DFT results

Sc-doped anatase TiO2 (3 Sc substituting for Ti and 1 interstitial Sc per 12 formula units), most stable configuration found, fully relaxed cell, P1 symmetry, ideal anatase axes with a ≤ b by LDA (remark: the same calculation in r2SCAN+rVV10 missed its lab check; the cell is polar, so this may be a frozen ferroelectric's response) -> soft-mode share of the c-axis lattice permittivity 0.17